DFT results

monolayer PtS2 on a polar monolayer of CuGaP2Se6, √3×√3 on 1×1 cells, rotated by 30°, the polar layer strained to fit, the polar layer's dipole away from PtS2, which lies on its side without the Cu by rev-vdW-DF2 with spin-orbit coupling (remark: not checked against measurements; the polarity is only the starting one, as the polar layer doesn't keep both) → valence band offset (VBO) of PtS2 measured upward from the polar layer's valence band edge -0.889 eV, top of the PtS2 valence band referred to the vacuum level under the polar layer -5.903 eV, conduction band edge difference (PtS2 minus polar layer) 0.083 eV, E_CBM(PtS2) − E_vac(below the polar layer) -4.335 eV